Calculated properties

With PBE, we obtain for neutral antisite Zn on the P sublattice in ZnMg2PAs (No. 156) (30-atom supercell, elemental reference states) a defect formation enthalpy ΔH_f of 3.09 eV.
With HSE06@PBE, we obtain for a 2D form of WSeTe (No. 186) (1 monolayer) a calculated VBM–CBM gap of 1.93 eV.
Calculations on the (11-20) surface of In2NAs (No. 156) (5.8-Å-thick slab) with PBEsol yield an ionization potential (IP) of 4.98 eV.
Calculations on a (110) film of MnCoAl2 (about 8 Å thick) with PBEsol yield an electronic DOS in a window of about ±0.2 eV centered on the Fermi energy of 0.815 states/eV per atom, a spin polarization near E_F of -7.87 % and a largest local spin magnetic moment μ_spin of 2.761 Bohr magnetons.
Calculations on the (11-20) surface of ordered In0.5Ga0.5Te (No. 166) (8.5-Å-thick slab) with RPBE yield an electronic DOS in a window of about ±0.2 eV centered on the Fermi energy of 0.368 states/eV per atom.
With LDA, we obtain for the neutral N vacancy in ε-trinickel nitride (24-atom supercell) an electronic DOS in a window of about ±0.4 eV centered on the Fermi energy of 1.020 states/eV per atom.
With r2SCAN, we obtain for a substitutional P impurity at the Se site in MgSe2 (No. 194) (1/16 substitution) an electronic DOS in a window of about ±0.4 eV centered on the Fermi energy of 0.211 states/eV per atom.
With PBE+D3, we obtain for a neutral Sb vacancy in a sheet of BiSbS3 (20-atom cell) (remark: doubtful: the moment doesn't fit the electron count, so bands are partly filled on this k-mesh) a total spin moment per cell of 0.777 Bohr magnetons and a largest local spin magnetic moment μ_spin of 0.114 Bohr magnetons.
Calculations on Co2Fe (No. 164) with PBEsol yield a net spin moment of 1.96 μB/atom.
With HSE06@PBE, we obtain for the (11-20) surface of ordered Ga0.5Al0.5P0.5Sb0.5 (No. 160) (4.1-Å-thick slab) an EA of 3.42 eV.
Calculations on Sr substituting for Ba in BaPbZr2O6 (Pmm2) (1 in 4) with HSE06@PBE yield a calculated maximum bandgap in the neighbourhood of the Fermi energy of 4.807 eV and a calculated energy of the lowest unoccupied state relative to the highest occupied state of 4.807 eV.
Calculations on the (11-20) surface of ordered Ga0.25Al0.75P0.25As0.75 (No. 160) (4.0-Å-thick slab) with PBE yield a mean distance to the closest neighbouring atom of 2.380 Å, a geometric slab thickness excluding atomic radii of 2.566 Å and a shortest interatomic distance d_min of 2.303 Å.
With PBE, we obtain for the (010) surface of SnGe2SeTe2 (No. 156) (8.5-Å-thick slab) a calculated E_g (direct) of 0.852 eV.
With LDA, we obtain for ordered Sc0.6In0.4N (No. 12) a calculated maximum bandgap in the neighbourhood of the Fermi energy of 1.128 eV and a calculated energy of the lowest unoccupied state relative to the highest occupied state of 1.128 eV.
With PBE, we obtain for HfBe5 (No. 191) an electronic DOS in a window of about ±0.4 eV centered on the Fermi energy of 0.225 states/eV per atom, a G_H of 122.0 GPa, a Hill-averaged Young's modulus of 279.1 GPa, a C11 of 266.2 GPa, a C12 of 83.19 GPa and a C13 of 48.75 GPa.
With PBE, we obtain for a substitutional Fe impurity at the Ir site in C15 Laves phase Ir2Ce (1/16 substitution) (remark: doubtful) a total spin moment per cell of 1.856 Bohr magnetons.